Calculated properties

first transition state in the aqueous cleavage of the In-Sb bond of In(OH)2(H2O)-SbH2 (a cluster model of InSb) by acid hydrolysis with H3O⁺, 3 further explicit waters, etchant at 1 mol/L, hydrolysis; at this point: 3 H transfers by ωB97M-V/SMD//B3LYP-D4 → In-Sb Wiberg bond order (bond to the leaving group) 0.80, intrinsic atomic orbital charge on the central In 1.35 e, intrinsic atomic orbital charge on the leaving Sb 0.37 e
the intermediate in the aqueous cleavage of the In-Sb bond of In(OH)2(H2O)-SbH2 (a cluster model of InSb) by HBr, 3 further explicit waters, etchant at 1 mol/L, its parts already together, direct path with no adduct; at this point: with the bond whole and no new group other than water on the metal by ωB97M-V/SMD//B3LYP-D4 → In-Sb Wiberg bond order (bond to the leaving group) 0.67, intrinsic atomic orbital charge on the central In 1.41 e, intrinsic atomic orbital charge on the leaving Sb 0.62 e